According to r2SCAN+rVV10, isolated Pt(ads) at step B (triangular microfacet) of Cu(111) (remark: this method missed its lab check on barriers; the adatom is metastable, as it's lower once it enters or rearranges the surface) has an energy barrier for adatom hops across the upper terrace of 0.044 eV, a ledge diffusion barrier, hopping at the foot of the step of 0.547 eV, a step-descent barrier by hopping, from the upper step edge of 0.995 eV, an excess energy of the hop-down transition state over the terrace-hop transition state of 0.832 eV, a step-edge exchange barrier for downward transport, referenced to the adatom at the upper edge of 0.019 eV and a step-edge (Ehrlich–Schwoebel) barrier for interlayer exchange, descent saddle minus terrace saddle of -0.144 eV.
At the r2SCAN+rVV10 level, an isolated Ir adatom at an Mg-alloyed B-type step edge on Ir(111) (Mg in alternate edge sites) (remark: this method missed its lab check on barriers; the adatom is metastable, as it's lower once it enters or rearranges the surface; the added element's arrangement is assumed) shows an energy barrier for adatom hops across the upper terrace of 0.430 eV, a ledge diffusion barrier, hopping at the foot of the step of 0.743 eV, a step-descent barrier by hopping, from the upper step edge of 1.237 eV and an excess energy of the hop-down transition state over the terrace-hop transition state of 0.520 eV.
At the r2SCAN+rVV10 level, a single Mo adatom at a close-packed step, with Sb in every second site of its edge, of Mo(110) (remark: this method missed its lab check on barriers; the adatom is metastable, as it's lower once it enters or rearranges the surface; the slab's magnetism may be an artefact; the added element's arrangement is assumed) shows an energy barrier for adatom hops across the upper terrace of 0.604 eV, a ledge diffusion barrier, hopping at the foot of the step of 0.739 eV, a step-descent barrier by hopping, from the upper step edge of 2.927 eV, an excess energy of the hop-down transition state over the terrace-hop transition state of 2.323 eV, a step-edge exchange barrier for downward transport, referenced to the adatom at the upper edge of 1.430 eV and a step-edge (Ehrlich–Schwoebel) barrier for interlayer exchange, descent saddle minus terrace saddle of 0.826 eV.
According to RPBE, an isolated Rh adatom at an In-alloyed B-type step edge on Rh(111) (In in alternate edge sites) (remark: the same calculation in r2SCAN+rVV10 missed its lab check on barriers; the adatom is metastable, as it's lower once it enters or rearranges the surface; the added element's arrangement is assumed) has an energy barrier for adatom hops across the upper terrace of 0.177 eV, a ledge diffusion barrier, hopping at the foot of the step of 0.624 eV, a step-descent barrier by hopping, from the upper step edge of 0.795 eV, an excess energy of the hop-down transition state over the terrace-hop transition state of 0.636 eV, a step-edge exchange barrier for downward transport, referenced to the adatom at the upper edge of 0.186 eV and a step-edge (Ehrlich–Schwoebel) barrier for interlayer exchange, descent saddle minus terrace saddle of 0.027 eV.
According to r2SCAN+rVV10, the Ru monomer at an A step (square microfacet) on Ru(0001), with Ge at every third edge site (remark: this method missed its lab check on barriers; the program warned about an electronic state; functionals disagree on its spin; the slab's magnetism may be an artefact; the added element's arrangement is assumed) has an energy barrier for adatom hops across the upper terrace of 0.471 eV, a step-descent barrier by hopping, from the upper step edge of 0.841 eV and a step-edge exchange barrier for downward transport, referenced to the adatom at the upper edge of 0.358 eV.
According to r2SCAN+rVV10, an isolated Al adatom at an Si-alloyed B-type step edge on Al(111) (Si in alternate edge sites) (remark: this method missed its lab check on barriers; the added element's arrangement is assumed) has an energy barrier for adatom hops across the upper terrace of 0.125 eV, a ledge diffusion barrier, hopping at the foot of the step of 0.407 eV, a step-descent barrier by hopping, from the upper step edge of 0.014 eV, an excess energy of the hop-down transition state over the terrace-hop transition state of -0.224 eV, a step-edge exchange barrier for downward transport, referenced to the adatom at the upper edge of 0.087 eV and a step-edge (Ehrlich–Schwoebel) barrier for interlayer exchange, descent saddle minus terrace saddle of -0.150 eV.
According to r2SCAN+rVV10, an isolated Cu adatom at a close-packed step edge of Ta(110) (remark: this method missed its lab check on barriers; the program warned about an electronic state; the slab's magnetism may be an artefact) has an energy barrier for adatom hops across the upper terrace of 0.334 eV, a step-descent barrier by hopping, from the upper step edge of 0.701 eV, an excess energy of the hop-down transition state over the terrace-hop transition state of 0.509 eV, a step-edge exchange barrier for downward transport, referenced to the adatom at the upper edge of 0.978 eV and a step-edge (Ehrlich–Schwoebel) barrier for interlayer exchange, descent saddle minus terrace saddle of 0.785 eV.